Calculated properties

## Sn2SeS (P-1), 2 + 2 superlattice
r2SCAN+rVV10 results
mean atomic volume: 25.6 A^3/atom

## rhombohedral Pt3Ni3Cu2Rh2Ta2 (#160), (2+2) SL
DFT-r2SCAN results
formation energy: -0.15 eV atom⁻¹

## Ba2Cu2BiAs (P-6m2), 1 + 1 superlattice
vdW-DF2 results
N(E) within ~0.4 eV of EF: 0.235 states/eV per atom

## hexagonal GaAlPt2Mg2 (#187), (1+1) SL
HSE12 results
N(E) within ~0.4 eV of EF: 0.236 states/eV per atom

## orthorhombic Ga2InAuLa (#44)
DFT-r2SCAN results
N(E) within ~0.4 eV of EF: 0.290 states/eV per atom

## orthorhombic Y2La2GePTe2 (#65), (3+3) SL
DFT-HSE06 results
N(E) within ~0.4 eV of EF: 0.245 states/eV per atom

## AlGaSe3 (Pmm2), 2 + 2 superlattice
DFT-PBEsol results
formation energy: -0.67 eV atom⁻¹

## monoclinic Al2Pt3Co (#8)
DFT-PBEsol results
mean bond length at the Pt site for 12-fold coordination: 2.721 Å